First-principles data

BaCd2LaZn2 (space group P-3m1, #164) by PBEsol → V/N 26.7 A^3/atom
CaSn2Y (space group P4/mmm, #123) by MACE-MPA-0 (machine-learned potential) → lowest optical phonon frequency at Γ (imaginary shown as negative) 53.16 cm-1
BaCu2Sn (space group R-3m, #166) by r²SCAN+SOC → V/N 24.8 A^3/atom
BiHMgRa (space group P3m1, #156) by PBEsol → second-order elastic constant C13 18.49 GPa, second-order elastic constant C33 36.09 GPa, second-order elastic constant C44 26.45 GPa, Poisson's ratio (Voigt–Reuss–Hill average) 0.221, longitudinal sound velocity vl (polycrystalline) 2.977 km/s, transverse wave speed cT in a polycrystalline solid 1.782 km/s